crystal; system; method; remark; result
bare (0001) face of ruthenium; "reaction HfCl4 → HfCl3* + Cl* at a full inhibitor layer of CF3C2H4SH (bound by CF3C2H4SH → C3H4SF3* + ½ H2; 5.7 per nm²), 1.57 nm² slab cell, gas phase at 10 Pa"; transition-state theory on rev-vdW-DF2//r2SCAN+rVV10; "not checked against measurements; an inhibitor lifts off the surface, over an unknown barrier; from a constrained structure, not a true saddle; includes a rearrangement of the surface; the final products' energy is unknown; the inhibitors move aside, over an unknown barrier; the top may be a constrained point on the way into the layer; with estimated vibrations"; "log₁₀ of the net reaction rate per surface site (s⁻¹) at 150 °C, side reactions ignored -37.1; log₁₀ of the net reaction rate per surface site (s⁻¹) at 250 °C, side reactions ignored -30.1; log₁₀ of the net reaction rate per surface site (s⁻¹) at 350 °C, side reactions ignored -25.3"
amorphous SiO2 with 4.1 OH per nm²; "reaction O-H* + TiBr4 → O-TiBr3* + HBr at a full inhibitor layer of (dimethylamino)trimethylsilane (bound by SiMe3(NMe2) + H* → SiC3H9* + C2H7N; 2.8 per nm²), 1.45 nm² cell, gas at 10 Pa"; transition-state theory on rev-vdW-DF2//r2SCAN+rVV10; "not checked against measurements; one patch of a glass that a learned potential made; the slab has a lower form; with estimated vibrations"; "log₁₀ of the net reaction rate per surface site (s⁻¹) at 250 °C, side reactions ignored -18.7; log₁₀ of the net reaction rate per surface site (s⁻¹) at 400 °C, side reactions ignored -14.8; log₁₀ of the net reaction rate per surface site (s⁻¹) at 550 °C, side reactions ignored -12.2"
bare (110) face of tungsten; "reaction [C6H5N]H* + HfCp(NMe2)3 → [C6H5N]Hf(C5H5)(NMe2)2* + HNMe2 (HfCp(NMe2)3 = (cyclopentadienyl)tris(dimethylamido)hafnium) at a full inhibitor layer of aniline (bound by aniline → C6H6N* + ½ H2; 2.7 per nm²), 1.48 nm² slab cell, gas phase at 10 Pa"; transition-state theory on r2SCAN+rVV10; "not checked against measurements; with estimated vibrations"; "log₁₀ of the net reaction rate per surface site (s⁻¹) at 150 °C, side reactions ignored -14.8; log₁₀ of the net reaction rate per surface site (s⁻¹) at 250 °C, side reactions ignored -13.4; log₁₀ of the net reaction rate per surface site (s⁻¹) at 350 °C, side reactions ignored -12.3"
a-HfO2 (6.7 OH/nm²); "reaction Hf(NMe2)4 → HfC8H24N4(H)* (in which the surface's O-H bond parts, with what it took from the surface in brackets; Hf(NMe2)4 = tetrakis(dimethylamido)hafnium) at a full inhibitor layer of 1,2-ethanedithiol (bound by ethanedithiol + OH* → C2H5S2* + H2O; 3.3 per nm²), less one molecule per cell,, 1.19 nm² slab cell, gas phase at 10 Pa"; transition-state theory on HSE06-D3(BJ)//r2SCAN+rVV10; "not checked against measurements; from a constrained structure, not a true saddle; one patch of a glass that a learned potential made; the product can fall back, so it assumes a further step that takes 1 s; with estimated vibrations"; "log₁₀ of the net reaction rate per surface site (s⁻¹) at 150 °C, side reactions ignored -0.8; log₁₀ of the net reaction rate per surface site (s⁻¹) at 250 °C, side reactions ignored -4.7; log₁₀ of the net reaction rate per surface site (s⁻¹) at 350 °C, side reactions ignored -7.3"
bare Cu(111); "reaction HfCl4 → HfCl3* + Cl* at a full inhibitor layer of benzoic acid (bound by PhCOOH → C7H5O2* + ½ H2; 5.4 per nm²), 1.48 nm² cell, gas at 10 Pa"; transition-state theory on optB88-vdW//r2SCAN+rVV10; "not checked against measurements; an inhibitor lifts off the surface, over an unknown barrier; from a constrained structure, not a true saddle; includes a rearrangement of the surface; the inhibitors move aside, over an unknown barrier; the top may be a constrained point on the way into the layer; with estimated vibrations"; "log₁₀ of the net reaction rate per surface site (s⁻¹) at 150 °C, side reactions ignored -18.0; log₁₀ of the net reaction rate per surface site (s⁻¹) at 250 °C, side reactions ignored -14.3; log₁₀ of the net reaction rate per surface site (s⁻¹) at 350 °C, side reactions ignored -12.1"
clean (100)-oriented TiN surface; "reaction [C4H10O3P]* + Mo(CO)6 → [C4H10O3P]Mo(CO)5* + CO at a full inhibitor layer of butylphosphonic acid (bound by BuPO3H2 → PC4H10O3* + ½ H2; 5.6 per nm²), 1.78 nm² slab cell, gas phase at 10 Pa"; transition-state theory on optB88-vdW//r2SCAN+rVV10; "not checked against measurements; from a constrained structure, not a true saddle; the final products' energy is unknown; with estimated vibrations"; "log₁₀ of the net reaction rate per surface site (s⁻¹) at 150 °C, side reactions ignored -86.9; log₁₀ of the net reaction rate per surface site (s⁻¹) at 250 °C, side reactions ignored -70.7; log₁₀ of the net reaction rate per surface site (s⁻¹) at 350 °C, side reactions ignored -59.6"